Simulation summary

Hg$_{2}$Cd$_{2}$SeTe$_{3}$ (space group Fmm2, no. 42) by CAM-B3LYP → computed energy gap 2.9 eV
DyCuP$_{2}$ (space group I$\bar{4}$m2, no. 119) by HSE06 hybrid DFT → computed energy gap 0.0 eV
MgAu2SiSSe3 (space group Cm) by DFT-LDA → cell volume per atom 22 Å3/atom
Sn3Ge4C (space group P3m1), +1% uniaxial strain along [0001] by PET-OMAD-S (machine-learned potential) → strain energy 0.891 meV atom⁻¹, uniaxial stress σ (positive in tension) 1.154 GPa